DFT results

formula	symmetry	case	functional	calculated smallest direct gap [eV]	measured
Ca3V2O8	C2/m	-1.5% uniaxial strain along [010]	PBEsol	3.596	unstrained Ca3V2O8 (R3c): optical gap 3.5 eV (fundamental absorption boundary, optical absorption)